DFT results

PBEsol at r²SCAN's lattice predicts that the As–S complex (As_{Ga}–S_{As}) in zinc-blende GaAs (+1 charge state, C_3v configuration) has a mean distance from S to 3 Ga neighbours (for the defect's S, 64-site cell, one k-point) of 2.362 Å.